1. acetic acid adsorbed on Ge(100)-(2×1), with one H on each dimer atom, coverage 0.78 per nm², intact: r²SCAN+rVV10 nearest nonbonded approach of adsorbate O to surface Ge 3.19 Å, largest C-O bond length change, adsorbed minus free molecule -0.010 Å, largest C-H bond length change, adsorbed minus free molecule -0.006 Å, largest change in carbon-carbon bond length on adsorption -0.002 Å